Simulation summary

We ran r2SCAN on FeCu3Se2S2 in P-42m, #111 (2 + 2 superlattice) and found that its bulk modulus B is 39 GPa.
When InAu3Cu3Ag in P3m1, #156 (2 + 2 superlattice) is calculated with PET-MAD-S 1.6 (machine-learned potential), the bulk modulus B is 106 GPa.
When RuFeV2 in P4/mmm, #123 (1 + 1 superlattice) is calculated with PET-OMat-S (machine-learned potential), the bulk modulus B is 221 GPa.
We ran PBEsol on BiIn2CoLa in P4/mmm, #123 and found that its bulk modulus B is 70 GPa.
We ran Stillinger-Weber (force field) on Zn3Cd3SeSTe4 in P1, #1 (2 + 2 superlattice) and found that its bulk modulus B is 58 GPa.
When Ga3Pd2 in P-3m1, #164 is calculated with PET-OMat-S (machine-learned potential), the bulk modulus B is 98 GPa.
We ran MACE-MPA-0 (machine-learned potential) on IrErGe3 in I4mm, #107 and found that its bulk modulus B is 113 GPa.
We ran SevenNet-0+D3(BJ) (machine-learned potential) on AlGaSeS in P3m1, #156 and found that its bulk modulus B is 24 GPa.
When Pd6CoZn in P-3m1, #164 (2 + 2 superlattice) is calculated with SevenNet-l3i5 (machine-learned potential), the bulk modulus B is 173 GPa.
We ran MACE-MPA-0 (machine-learned potential) on AgCuCs3I in P4/mmm, #123 (1 + 1 superlattice) and found that its bulk modulus B is 9 GPa.
We ran SevenNet-0 (machine-learned potential) on Cu3NiPt4 in P4/mmm, #123 and found that its bulk modulus B is 207 GPa.
When Pd2S in P6_3/mmc, #194 is calculated with r2SCAN, the bulk modulus B is 145 GPa.